Simulation summary

[r2SCAN+rVV10] KCu4P2 (space group P63/mmc): formation energy = -0.25 eV per atom
[DFT-r2SCAN] Sc2TcAu (space group Fm-3m): phonon-limited resistivity at 300 K along the best direction in r2SCAN = 7.03 μΩ cm, ratio of the highest to the lowest resistivity by direction in r2SCAN = 1, phonon-limited resistivity at 77 K by Ziman's formula in r2SCAN = 0.98 μΩ cm, rise of the phonon-limited resistivity with temperature at 300 K in r2SCAN = 0.372 % per K, Drude lifetime of the electrons at 300 K in r2SCAN = 45.7 fs, plasma energy in r2SCAN = 3.90 eV
[DFT-HSE06] perovskite cesium calcium hydride (space group Pm-3m): calculated least direct gap = 4.29 eV
[Boltzmann equation in PET-MAD, on a structure that the potential relaxed and DFT didn't] CaLaNSe (space group R3m), temperature: 300: share of the lattice thermal conductivity that is tunnelling between modes at 300 K by the Boltzmann equation in a learned potential = 3 %, share of the heat-carrying phonons' scattering that is by four-phonon collisions at 300 K by the Boltzmann equation in a learned potential = 10 %, free path beyond which half of the heat is carried at 300 K by the Boltzmann equation in a learned potential = 18.3 nm
[a learned potential, which relaxed it where DFT didn't] CaBe2 intermetallic (space group Fd-3m): volume, as a learned potential alone relaxes it = 15.94 Å³ per atom, formation energy, as a learned potential alone relaxes it = 0.369 eV per atom, energy above rivals, as a learned potential alone relaxes it = 429 meV per atom
[r2SCAN+rVV10] Zr2CSe2 (space group P-3m1): calculated band gap = 0.00 eV
[Boltzmann transport at a constant relaxation time (r2SCAN's bands fitted to HSE06's, with spin-orbit coupling)] Y2SiCl2 (space group P-3m1), temperature: 300, bands: hse06: Seebeck coefficient without doping at 300 K = -328 μV/K
[DFT-r2SCAN] BeInGaSe4 (space group I-4): formation energy = -0.77 eV per atom
[time-dependent r2SCAN] alpha-silicon nitride: main peak of electron energy loss by TDDFT = 24.1 eV
[DFT-r2SCAN] Na2BaOsH6 (sodium barium osmium hydride) (space group F-43m): density = 5.14 g/cm³, energy above competing phases = 22 meV/atom, cohesive energy = 3.08 eV/atom
[r2SCAN+U] Li7Cr2O6F3 (space group P-1): volume = 8.2 Å³ per atom
[DFT-PBE] Li2InSn (space group F-43m): density = 4.60 g/cm³, energy above competing phases = 123 meV/atom, cohesive energy = 2.37 eV/atom, states at Fermi level = 0.64 per eV per atom